Hf2V3Co [R-3m]
functional: SevenNet-0 (machine-learned potential)
remark: without LO-TO splitting
highest zone-center phonon: 245 cm⁻¹

Nb3V2 [Fmmm]
functional: PET-MAD-S 1.6 (machine-learned potential)
highest zone-centre vibration of the computed cell: 224.8 cm⁻¹

Sc3LuO6 [P3m1]
functional: GGA-PBEsol
static dielectric constant: 25.6

molybdenum monoarsenide (MoAs) [P4/nmm]
functional: r²SCAN
density: 9.075 g/cm³
mean distance to the nearest neighbour: 2.551 Å
lattice constant a: 3.286 Å
lattice constant c: 5.791 Å
mean distance from the As site to its 14 nearest neighbours: 2.922 Å